Simulation summary

Sc4Pt7Ga6 (#229)
functional: DFT (r2SCAN)
density of states at the Fermi level with spin-orbit coupling: 0.27 per eV per atom

Sc4SnS2 (#63)
functional: DFT (r2SCAN)
cell volume per atom: 20.5 Å3/atom

nickel diantimonide (NiSb2) (#58)
functional: DFT (r2SCAN)
Ni-3d N(E_F) per eV per Ni atom: 0.42
Sb-5s N(E_F) per eV per Sb atom: 0.065
Sb-5p N(E_F) per eV per Sb atom: 0.32

CrRhCl6 (#5)
functional: r2SCAN+U+rVV10
conduction-band effective mass at 5° from [101]: 2.0 m0
conduction-band effective mass at 6° from [10−1]: 6.7 m0
effective electron mass in the b direction: 7.9 m0

Tm2Au2In (#127)
functional: DFT (r2SCAN)
ΔE_f: -0.94 eV per atom

ordered Rb0.25Na0.5Li0.25I (#63)
functional: r2SCAN+rVV10
EFG V_zz (Rb): 0.39 ×10²¹ V/m²
rubidium electric field gradient (EFG) asymmetry parameter: 0.94
Rb quadrupolar coupling constant C_Q (absolute value): 1.26 MHz
highest NQR transition frequency for Rb: 0.719 MHz
EFG V_zz (Na): 0.192 ×10²¹ V/m²
sodium electric field gradient (EFG) asymmetry parameter: 0.26

Ti2Mo2Ni (I4/mmm)
functional: DFT (r2SCAN)
single-crystal elastic constant C11: 357 GPa
single-crystal elastic constant C12: 131 GPa
single-crystal elastic constant C13: 113 GPa
single-crystal elastic constant C33: 332 GPa
single-crystal elastic constant C44: 74.0 GPa
single-crystal elastic constant C66: 74.4 GPa

Y2HfP3 (#139)
functional: DFT (r2SCAN)
cell volume per atom: 20.9 Å3/atom

Nd[B(OH)4](SO4)·2H2O (#11)
functional: r2SCAN+rVV10 shifted to the HSE06 gap
index of refraction along b at a wavelength of 589 nm: 1.57
refractive index at 589 nm at 29° to the c axis: 1.59
n (λ = 589 nm, E at 26° to a): 1.61

Ba2Ni3Si5 (#72)
functional: DFT (r2SCAN)
⟨ε_2^inter⟩ (800–2500 nm): 19

Zr4InGaN2 (P-6m2)
functional: DFT (r2SCAN)
g(E_F): 0.29 per eV per atom

La6Sn2BiTe3 (#12)
functional: r2SCAN+rVV10
EFG V_zz (Sn): 1.70 ×10²¹ V/m²
tin electric field gradient (EFG) asymmetry parameter: 0.12
EFG V_zz (Bi): 5.34 ×10²¹ V/m²
bismuth electric field gradient (EFG) asymmetry parameter: 0.52
Bi quadrupolar coupling constant C_Q (absolute value): 54.5 MHz
highest NQR transition frequency for Bi: 8.88 MHz